Computed values

formula & space group & case & functional & remark & result \\
\hline
orthorhombic In4GaP4As & Imm2 & (010)-oriented surface, d_slab = 8.2 Å & DFT-HSE06 & - & electron affinity 3.76 eV \\
Al6As5N & P31m & - & DFT (LDA) & doubtful: it includes the strain energy of another functional's geometry & energy of mixing from AlN and AlAs in the P63mc structure 97.78 meV/atom \\
trigonal TiSn2PtSe8 & P3m1 & - & r²SCAN+rVV10 & - & lattice constant a 3.736 Å; lattice constant c 23.96 Å \\
tetragonal Y4ZnSe3 & I4/mmm & neutral Vac_Y (next to 5 Se and 1 Zn), 32-site supercell & SCAN+rVV10 & - & density of states within about 0.4 eV of the Fermi level 0.500 states/eV per atom \\
orthorhombic Cs2GeP2 & Ibam & neutral Vac_P, 30-site supercell & DFT-PBEsol & - & net spin moment of the cell 1 μB; largest spin moment on one atom 0.127 μB \\
rhombohedral Ir4Rh & R-3m & (10-11)-oriented surface, d_slab = 9.3 Å & r²SCAN+SOC & - & density of states within about 0.2 eV of the Fermi level 1.175 states/eV per atom \\
monoclinic RhNbO4 & P2/c & - & DFT-r2SCAN & - & hole mass (harmonic mean over directions) 1.526 m_e \\
trigonal AuCuSn2 & P-3m1 & neutral Vac_Sn (next to 6 Au), 36-atom supercell, referenced to the pure elements & r²SCAN+D3(BJ)-ATM & doubtful & formation energy 1.12 eV \\